DFT results

1. Fe diffusion in bulk fcc Cu: RPBE (remark: the same calculation in r2SCAN missed its lab check) Fe_Cu–V_Cu pair migration barrier 0.77 eV